Task: estimate the r2SCAN ΔSCF on r2SCAN+rVV10 geometries result for an O atom (in C3H9O3Sn; bonded to C and Sn; one of 2 alike) of the adsorbed product of the step O-H* + Sn(OMe)4 → O-Sn(OMe)3* + MeOH on hydroxylated (0001) slab of wurtzite ZnO (bridging OH: 5.6 nm⁻²) (adsorption density 0.92 nm⁻²) (remark: its lab check passed, but had no case like this; the slab has an unscreened polarization field; the product may have lower forms).
Answer: final-state (screening) part of the O 1s shift (relative to the substrate's own line) 0.98 eV